Computed values

Formula & Case & Functional & Remark & Result \\
\hline
P_W in a-W2C & mean value over the sites sampled & PBEsol on r²SCAN geometries & not checked against measurements; a learned potential made the glass; only 2 sites gave a value; sites were chosen for an easy hop of the host's atom & E_bind to an adjacent W vacancy (> 0 for attraction) -0.77 eV \\
Rh_W in a-WN & mean value over the sites sampled & r²SCAN & not checked against measurements; a learned potential made the glass; some hops differ from the host atom's; only 2 sites gave a value; sites were chosen for an easy hop of the host's atom & E_bind to an adjacent W vacancy (> 0 for attraction) -0.25 eV \\
K on W's site in amorphous W50Si20N30 & mean over sites & r²SCAN & not checked against measurements; a learned potential made the glass; some hops differ from the host atom's; only 1 site gave a value; sites were chosen for an easy hop of the host's atom & E_bind to an adjacent W vacancy (> 0 for attraction) 0.92 eV \\
Hf_W in a-W36Si14N50 & mean value over the sites sampled & r²SCAN & not checked against measurements; a learned potential made the glass; only 2 sites gave a value; sites were chosen for an easy hop of the host's atom & E_bind to an adjacent W vacancy (> 0 for attraction) 0.50 eV; vacancy-assisted diffusion activation energy measured from the W self-diffusion value (difference of migration barriers, less the binding to the vacancy) -0.93 eV \\
Zr_W in a-W64B20N16 & mean value over the sites sampled & RPBE on r²SCAN geometries & not checked against measurements; a learned potential made the glass; some hops differ from the host atom's; sites were chosen for an easy hop of the host's atom & E_bind to an adjacent W vacancy (> 0 for attraction) 0.73 eV \\
Ga_W in a-Ru46W28N26 & mean value over the sites sampled & r²SCAN & not checked against measurements; a learned potential made the glass; only 1 site gave a value; sites were chosen for an easy hop of the host's atom & E_bind to an adjacent W vacancy (> 0 for attraction) -0.75 eV; vacancy-assisted diffusion activation energy measured from the W self-diffusion value (difference of migration barriers, less the binding to the vacancy) -0.33 eV \\
In_W in a-W64B20N16 & mean value over the sites sampled & RPBE on r²SCAN geometries & not checked against measurements; a learned potential made the glass; only 1 site gave a value; sites were chosen for an easy hop of the host's atom & E_bind to an adjacent W vacancy (> 0 for attraction) 0.94 eV; migration barrier into a neighboring W vacancy 0.19 eV; vacancy-assisted diffusion activation energy measured from the W self-diffusion value (difference of migration barriers, less the binding to the vacancy) -1.53 eV \\
Nb_W in a-W64B20N16 & mean value over the sites sampled & r²SCAN & not checked against measurements; a learned potential made the glass; sites were chosen for an easy hop of the host's atom & E_bind to an adjacent W vacancy (> 0 for attraction) 0.46 eV; migration barrier into a neighboring W vacancy 0.53 eV; vacancy-assisted diffusion activation energy measured from the W self-diffusion value (difference of migration barriers, less the binding to the vacancy) -0.81 eV \\